Compound	Symmetry	Theory	Remark	Result
Au3Ga	Pnma	PET-OMat-S (machine-learned potential)	-	energy difference ΔE with respect to the Immm phase -10.91 meV atom⁻¹
AlRbS2	C2/c	DFT (LDA)	-	energy difference ΔE with respect to the Immm phase -25.48 meV atom⁻¹; reciprocal of the direction-averaged inverse hole effective mass 1.250 m0
Al3Cu4	C2/m	HISS	doubtful: it includes the strain energy of another functional's geometry	energy difference ΔE with respect to the Immm phase 23.18 meV atom⁻¹